Calculations on RbMgBi (P4/nmm) ((110) plane strained biaxially by -0.75%) with B1WC yield a lowest optical phonon at the zone centre (negative if imaginary) of 53.31 cm⁻¹. With DFT (r2SCAN), we obtain for Si₂C₃ (I-4m2) a lowest optical phonon at the zone centre (negative if imaginary) of 227.5 cm⁻¹, a mean lattice thermal conductivity at 300 K of 69.73 W/(m K), a lattice thermal conductivity across the c axis at 300 K of 75.86 W/(m K) and a mean lattice thermal conductivity at 300 K with a single isotope of each element of 74.32 W/(m K). With DFT (r2SCAN), we obtain for Mo₃Rh₂Co (P-6m2) a lowest optical phonon at the zone centre (negative if imaginary) of 66.17 cm⁻¹. Calculations on KLiHgF₆ (P312) with hybrid DFT (HSE06) yield a lowest optical phonon at the zone centre (negative if imaginary) of -733.8 cm⁻¹. Calculations on α-Li₂O (+1.6% uniaxial deformation along [110]) with DFT (PBEsol) yield a lowest optical phonon at the zone centre (negative if imaginary) of 420.1 cm⁻¹, a mean lattice thermal conductivity at 300 K of 17.96 W/(m K) and a mean lattice thermal conductivity at 300 K with a single isotope of each element of 18.45 W/(m K). With PET-OMat-S (machine-learned potential), we obtain for ZrZn5 (Cmmm) a lowest optical phonon at the zone centre (negative if imaginary) of 86.38 cm⁻¹. Calculations on PdAuIn4 (P4/mmm) with DFT (r2SCAN) yield a lowest optical phonon at the zone centre (negative if imaginary) of 68.58 cm⁻¹. Calculations on AgSnF6 (P-1) (+3% biaxial strain in the (001) plane) with DFT (LDA) yield a lowest optical phonon at the zone centre (negative if imaginary) of 110.0 cm⁻¹. With hybrid DFT (HSE06), we obtain for Ru4Al3Si (Pmmm) a lowest optical phonon at the zone centre (negative if imaginary) of 119.8 cm⁻¹. With DFT (r2SCAN), we obtain for FrScS₂ (P6₃/mmc) a lowest optical phonon at the zone centre (negative if imaginary) of 36.62 cm⁻¹, a mean electronic relative permittivity of 5.485, a long-wavelength refractive index (mean over directions) of 2.342 and a birefringence (extraordinary less ordinary index) of -0.158. Calculations on Ba4CdTe5 (I4/mmm) with hybrid DFT (HSE06) yield a lowest optical phonon at the zone centre (negative if imaginary) of -86.65 cm⁻¹. With DFT (r2SCAN), we obtain for NbIr (P4/mmm) (-0.8% biaxial strain in the (110) plane) a lowest optical phonon at the zone centre (negative if imaginary) of 146.7 cm⁻¹. With DFT (r2SCAN), we obtain for Ca4AsPO (I4mm) a lowest optical phonon at the zone centre (negative if imaginary) of 104.9 cm⁻¹, a mean lattice thermal conductivity at 300 K of 2.228 W/(m K), a lattice thermal conductivity across the c axis at 300 K of 2.473 W/(m K), a lattice thermal conductivity along the c axis at 300 K of 1.738 W/(m K) and a mean lattice thermal conductivity at 300 K with a single isotope of each element of 2.240 W/(m K). Calculations on MgPd5As (P4/mmm) with AM05 yield a lowest optical phonon at the zone centre (negative if imaginary) of 91.63 cm⁻¹. Calculations on TaWSe₂Te₂ (P3m1) ((0001) plane strained biaxially by -1%) with r²SCAN+rVV10 yield a lowest optical phonon at the zone centre (negative if imaginary) of 19.52 cm⁻¹. With DFT (PBEsol), we obtain for TaW₄ (R-3m) a lowest optical phonon at the zone centre (negative if imaginary) of 165.5 cm⁻¹. Calculations on Ra₂SrHf₂O₇ (I4/mmm) (in the Ba₂SrHf₂O₇ lattice) with PET-MAD-S 1.6 (machine-learned potential) yield a lowest optical phonon at the zone centre (negative if imaginary) of 47.01 cm⁻¹. With GFN1-xTB (tight binding), we obtain for wurtzite InN (ε = -2.4% along [11-20], all other strain components zero) a lowest optical phonon at the zone centre (negative if imaginary) of 67.06 cm⁻¹. With DFT (PBEsol), we obtain for ScAgCuCd (F-43m) (in the ScAgCuIn lattice) a lowest optical phonon at the zone centre (negative if imaginary) of 96.81 cm⁻¹. With HISS, we obtain for Rh₂NiSb (I4/mmm) a lowest optical phonon at the zone centre (negative if imaginary) of 160.5 cm⁻¹. Calculations on thortveitite-type Sc₂Ge₂O₇ (C2/m) ((100) plane strained biaxially by -0.75%) with hybrid DFT (HSE06) yield a lowest optical phonon at the zone centre (negative if imaginary) of 50.53 cm⁻¹. With DFT (PBEsol), we obtain for Hf₂N₂O (C2/m) a lowest optical phonon at the zone centre (negative if imaginary) of 97.03 cm⁻¹. Calculations on ZrAgCu (I4mm) with hybrid DFT (HSE06) yield a lowest optical phonon at the zone centre (negative if imaginary) of 140.4 cm⁻¹. With DFT (PBEsol), we obtain for VRuPt₂ (P4/mmm) (in the VFePt₂ lattice) a lowest optical phonon at the zone centre (negative if imaginary) of 96.95 cm⁻¹.